Computed values

Within DFT (PBEsol), NbCuZn2 [P4/mmm, #123] is found to have a direction-averaged ρλ of 10.31 10⁻¹⁶ Ω m², a basal-plane ρλ of 8.429 10⁻¹⁶ Ω m², a ρ0λ along c of 18.64 10⁻¹⁶ Ω m², an isotropic Poisson ratio (VRH) of 0.311, a polycrystalline P-wave velocity of 5.238 km s⁻¹ and a polycrystalline shear wave velocity of 2.744 km s⁻¹.
CaCuB [P-6m2, #187] was studied in N12 (remark: doubtful: it relaxed to a cell whose proportions differ from the given one's by over 8%), where its direction-averaged ρλ equals 7.525 10⁻¹⁶ Ω m², its basal-plane ρλ equals 7.336 10⁻¹⁶ Ω m², its ρ0λ along c equals 7.934 10⁻¹⁶ Ω m², its isotropic Poisson ratio (VRH) equals 0.371, its polycrystalline P-wave velocity equals 5.105 km s⁻¹ and its polycrystalline shear wave velocity equals 2.308 km s⁻¹.
MgTaAu2 [P4/mmm] was studied in DFT (PBEsol), where its direction-averaged ρλ equals 7.888 10⁻¹⁶ Ω m², its basal-plane ρλ equals 6.624 10⁻¹⁶ Ω m², its ρ0λ along c equals 12.75 10⁻¹⁶ Ω m², its isotropic Poisson ratio (VRH) equals 0.331, its polycrystalline P-wave velocity equals 3.767 km s⁻¹ and its polycrystalline shear wave velocity equals 1.892 km s⁻¹.
Within DFT (PBEsol), Sr2MgAu [R3m] is found to have a direction-averaged ρλ of 19.34 10⁻¹⁶ Ω m², a basal-plane ρλ of 18.34 10⁻¹⁶ Ω m², a ρ0λ along c of 21.73 10⁻¹⁶ Ω m², an isotropic Poisson ratio (VRH) of 0.349, a polycrystalline P-wave velocity of 2.569 km s⁻¹ and a polycrystalline shear wave velocity of 1.237 km s⁻¹.
MoWAl [I4mm] was studied in DFT (PBEsol), where its direction-averaged ρλ equals 9.465 10⁻¹⁶ Ω m², its basal-plane ρλ equals 11.57 10⁻¹⁶ Ω m², its ρ0λ along c equals 6.939 10⁻¹⁶ Ω m², its isotropic Poisson ratio (VRH) equals 0.302, its polycrystalline P-wave velocity equals 5.578 km s⁻¹ and its polycrystalline shear wave velocity equals 2.970 km s⁻¹.
Ru2GeZn [P4/mmm, #123] was studied in DFT (PBEsol), where its direction-averaged ρλ equals 6.113 10⁻¹⁶ Ω m², its basal-plane ρλ equals 6.138 10⁻¹⁶ Ω m², its ρ0λ along c equals 6.062 10⁻¹⁶ Ω m², its isotropic Poisson ratio (VRH) equals 0.309, its polycrystalline P-wave velocity equals 5.719 km s⁻¹ and its polycrystalline shear wave velocity equals 3.009 km s⁻¹.
Within DFT (PBEsol), TaRhPt2 [P4/mmm, #123] is found to have a direction-averaged ρλ of 34.68 10⁻¹⁶ Ω m², a ρ0λ along c of 28.19 10⁻¹⁶ Ω m², an isotropic Poisson ratio (VRH) of 0.291, a polycrystalline P-wave velocity of 5.103 km s⁻¹, a polycrystalline shear wave velocity of 2.770 km s⁻¹ and a θD from elastic constants of 373.1 K.
Within DFT (PBEsol), CuAg [P-6m2, #187] is found to have a direction-averaged ρλ of 7.804 10⁻¹⁶ Ω m², a basal-plane ρλ of 7.598 10⁻¹⁶ Ω m², a ρ0λ along c of 8.251 10⁻¹⁶ Ω m², an isotropic Poisson ratio (VRH) of 0.360, a polycrystalline P-wave velocity of 4.383 km s⁻¹ and a polycrystalline shear wave velocity of 2.052 km s⁻¹.
Within DFT (PBEsol), ZrAgGa [I4mm, #107] is found to have a direction-averaged ρλ of 15.82 10⁻¹⁶ Ω m², a basal-plane ρλ of 13.62 10⁻¹⁶ Ω m², a ρ0λ along c of 23.32 10⁻¹⁶ Ω m², an isotropic Poisson ratio (VRH) of 0.311, a polycrystalline P-wave velocity of 4.673 km s⁻¹ and a polycrystalline shear wave velocity of 2.447 km s⁻¹.
LaScS2 [R-3m, #166] was studied in DFT (PBEsol), where its direction-averaged ρλ equals 12.31 10⁻¹⁶ Ω m², its basal-plane ρλ equals 13.05 10⁻¹⁶ Ω m², its ρ0λ along c equals 11.06 10⁻¹⁶ Ω m², its isotropic Poisson ratio (VRH) equals 0.285, its polycrystalline P-wave velocity equals 5.676 km s⁻¹ and its polycrystalline shear wave velocity equals 3.110 km s⁻¹.
Ir2CuAl [P4mm, #99] was studied in DFT (PBEsol), where its direction-averaged ρλ equals 8.928 10⁻¹⁶ Ω m², its basal-plane ρλ equals 6.420 10⁻¹⁶ Ω m², its ρ0λ along c equals 40.80 10⁻¹⁶ Ω m², its isotropic Poisson ratio (VRH) equals 0.320, its polycrystalline P-wave velocity equals 5.028 km s⁻¹ and its polycrystalline shear wave velocity equals 2.586 km s⁻¹.
CuInSn [P42/mmc] was studied in DFT (PBEsol), where its direction-averaged ρλ equals 9.984 10⁻¹⁶ Ω m², its basal-plane ρλ equals 9.774 10⁻¹⁶ Ω m², its ρ0λ along c equals 10.43 10⁻¹⁶ Ω m², its isotropic Poisson ratio (VRH) equals 0.335, its polycrystalline P-wave velocity equals 3.717 km s⁻¹ and its polycrystalline shear wave velocity equals 1.852 km s⁻¹.
Within DFT (PBEsol), HfRuPdGa [I-4m2, #119] is found to have a direction-averaged ρλ of 15.69 10⁻¹⁶ Ω m², a basal-plane ρλ of 93.98 10⁻¹⁶ Ω m², a ρ0λ along c of 5.884 10⁻¹⁶ Ω m², an isotropic Poisson ratio (VRH) of 0.334, a polycrystalline P-wave velocity of 4.892 km s⁻¹ and a polycrystalline shear wave velocity of 2.441 km s⁻¹.
VRh2Ir [P4/mmm, #123] was studied in DFT (PBEsol), where its direction-averaged ρλ equals 9.725 10⁻¹⁶ Ω m², its basal-plane ρλ equals 9.924 10⁻¹⁶ Ω m², its ρ0λ along c equals 9.349 10⁻¹⁶ Ω m², its isotropic Poisson ratio (VRH) equals 0.238, its polycrystalline P-wave velocity equals 6.408 km s⁻¹ and its polycrystalline shear wave velocity equals 3.756 km s⁻¹.
NbIn2 [P4/mmm, #123] was studied in DFT (PBEsol), where its direction-averaged ρλ equals 18.57 10⁻¹⁶ Ω m², its basal-plane ρλ equals 13.96 10⁻¹⁶ Ω m², its ρ0λ along c equals 54.62 10⁻¹⁶ Ω m², its isotropic Poisson ratio (VRH) equals 0.366, its polycrystalline P-wave velocity equals 4.121 km s⁻¹ and its polycrystalline shear wave velocity equals 1.894 km s⁻¹.
Within DFT (PBEsol), Mg2PtAg [P4/mmm, #123] is found to have a direction-averaged ρλ of 10.16 10⁻¹⁶ Ω m², a basal-plane ρλ of 10.70 10⁻¹⁶ Ω m², a ρ0λ along c of 9.222 10⁻¹⁶ Ω m², an isotropic Poisson ratio (VRH) of 0.352, a polycrystalline P-wave velocity of 3.871 km s⁻¹ and a polycrystalline shear wave velocity of 1.848 km s⁻¹.
HfTiAl2 [P4/mmm] was studied in DFT (PBEsol), where its direction-averaged ρλ equals 9.023 10⁻¹⁶ Ω m², its basal-plane ρλ equals 8.412 10⁻¹⁶ Ω m², its ρ0λ along c equals 10.56 10⁻¹⁶ Ω m², its isotropic Poisson ratio (VRH) equals 0.258, its polycrystalline P-wave velocity equals 5.532 km s⁻¹ and its polycrystalline shear wave velocity equals 3.159 km s⁻¹.
AuAg2Zn [P4/mmm, #123] was studied in DFT (PBEsol), where its direction-averaged ρλ equals 8.938 10⁻¹⁶ Ω m², its basal-plane ρλ equals 8.864 10⁻¹⁶ Ω m², its ρ0λ along c equals 9.089 10⁻¹⁶ Ω m², its isotropic Poisson ratio (VRH) equals 0.384, its polycrystalline P-wave velocity equals 3.756 km s⁻¹ and its polycrystalline shear wave velocity equals 1.629 km s⁻¹.
Within DFT (PBEsol), NbW3 [P4/mmm, #123] is found to have a direction-averaged ρλ of 8.551 10⁻¹⁶ Ω m², a basal-plane ρλ of 8.618 10⁻¹⁶ Ω m², a ρ0λ along c of 8.421 10⁻¹⁶ Ω m², an isotropic Poisson ratio (VRH) of 0.305, a polycrystalline P-wave velocity of 5.227 km s⁻¹ and a polycrystalline shear wave velocity of 2.769 km s⁻¹.
Within DFT (PBEsol), LaPtPdIn [R3m] is found to have a direction-averaged ρλ of 13.03 10⁻¹⁶ Ω m², a basal-plane ρλ of 10.64 10⁻¹⁶ Ω m², a ρ0λ along c of 23.62 10⁻¹⁶ Ω m², an isotropic Poisson ratio (VRH) of 0.333, a polycrystalline P-wave velocity of 3.580 km s⁻¹ and a polycrystalline shear wave velocity of 1.790 km s⁻¹.
Ta2GaC [R3m, #160] was studied in DFT (PBEsol), where its direction-averaged ρλ equals 12.59 10⁻¹⁶ Ω m², its basal-plane ρλ equals 9.339 10⁻¹⁶ Ω m², its ρ0λ along c equals 41.35 10⁻¹⁶ Ω m², its isotropic Poisson ratio (VRH) equals 0.249, its polycrystalline P-wave velocity equals 5.395 km s⁻¹ and its polycrystalline shear wave velocity equals 3.119 km s⁻¹.
NbPdGa [P-6m2] was studied in DFT (PBEsol), where its direction-averaged ρλ equals 16.26 10⁻¹⁶ Ω m², its basal-plane ρλ equals 21.53 10⁻¹⁶ Ω m², its ρ0λ along c equals 10.91 10⁻¹⁶ Ω m², its isotropic Poisson ratio (VRH) equals 0.330, its polycrystalline P-wave velocity equals 5.364 km s⁻¹ and its polycrystalline shear wave velocity equals 2.703 km s⁻¹.
Within DFT (PBEsol), V2CuC [R-3m, #166] is found to have a direction-averaged ρλ of 9.760 10⁻¹⁶ Ω m², a basal-plane ρλ of 9.139 10⁻¹⁶ Ω m², a ρ0λ along c of 11.29 10⁻¹⁶ Ω m², an isotropic Poisson ratio (VRH) of 0.282, a polycrystalline P-wave velocity of 6.947 km s⁻¹ and a polycrystalline shear wave velocity of 3.828 km s⁻¹.
Within DFT (PBEsol), Ag2NiSn [P4/mmm, #123] is found to have a direction-averaged ρλ of 8.744 10⁻¹⁶ Ω m², a basal-plane ρλ of 8.509 10⁻¹⁶ Ω m², a ρ0λ along c of 9.255 10⁻¹⁶ Ω m² and an isotropic Poisson ratio (VRH) of 0.383.
Zr2InC [R-3m, #166] was studied in DFT (PBEsol), where its direction-averaged ρλ equals 19.67 10⁻¹⁶ Ω m², its basal-plane ρλ equals 15.05 10⁻¹⁶ Ω m², its ρ0λ along c equals 50.86 10⁻¹⁶ Ω m², its isotropic Poisson ratio (VRH) equals 0.236, its polycrystalline P-wave velocity equals 5.727 km s⁻¹ and its polycrystalline shear wave velocity equals 3.368 km s⁻¹.
Within DFT (PBEsol), AuMgCuZn [F-43m, #216] is found to have a direction-averaged ρλ of 8.446 10⁻¹⁶ Ω m².
LaYGa2 [P4/mmm, #123] was studied in DFT (PBEsol), where its direction-averaged ρλ equals 20.00 10⁻¹⁶ Ω m², its basal-plane ρλ equals 17.80 10⁻¹⁶ Ω m², its ρ0λ along c equals 26.60 10⁻¹⁶ Ω m², its isotropic Poisson ratio (VRH) equals 0.280, its polycrystalline P-wave velocity equals 4.135 km s⁻¹ and its polycrystalline shear wave velocity equals 2.286 km s⁻¹.
MgRhCu2 [I4/mmm, #139] was studied in DFT (PBEsol), where its direction-averaged ρλ equals 10.30 10⁻¹⁶ Ω m², its basal-plane ρλ equals 11.94 10⁻¹⁶ Ω m², its ρ0λ along c equals 8.089 10⁻¹⁶ Ω m², its isotropic Poisson ratio (VRH) equals 0.371, its polycrystalline P-wave velocity equals 4.943 km s⁻¹ and its polycrystalline shear wave velocity equals 2.240 km s⁻¹.
Zn2ZrTi [P4mm, #99] was studied in DFT (PBEsol), where its direction-averaged ρλ equals 11.62 10⁻¹⁶ Ω m², its basal-plane ρλ equals 9.096 10⁻¹⁶ Ω m², its ρ0λ along c equals 26.10 10⁻¹⁶ Ω m², its isotropic Poisson ratio (VRH) equals 0.305, its polycrystalline P-wave velocity equals 5.036 km s⁻¹ and its polycrystalline shear wave velocity equals 2.667 km s⁻¹.
Within DFT (PBEsol), BaMgAu [P-6m2, #187] is found to have a direction-averaged ρλ of 16.71 10⁻¹⁶ Ω m², a basal-plane ρλ of 15.14 10⁻¹⁶ Ω m², a ρ0λ along c of 21.09 10⁻¹⁶ Ω m² and an isotropic Poisson ratio (VRH) of 0.413.
Within DFT (PBEsol), TiCu2 [P6/mmm, #191] is found to have a direction-averaged ρλ of 8.511 10⁻¹⁶ Ω m², a basal-plane ρλ of 10.45 10⁻¹⁶ Ω m², a ρ0λ along c of 6.208 10⁻¹⁶ Ω m², an isotropic Poisson ratio (VRH) of 0.314, a polycrystalline P-wave velocity of 5.633 km s⁻¹ and a polycrystalline shear wave velocity of 2.931 km s⁻¹.
Within DFT (PBEsol), Sr2LaNi [P4mm, #99] is found to have a direction-averaged ρλ of 20.24 10⁻¹⁶ Ω m², a basal-plane ρλ of 18.82 10⁻¹⁶ Ω m², a ρ0λ along c of 23.82 10⁻¹⁶ Ω m², an isotropic Poisson ratio (VRH) of 0.321, a polycrystalline P-wave velocity of 2.908 km s⁻¹ and a polycrystalline shear wave velocity of 1.492 km s⁻¹.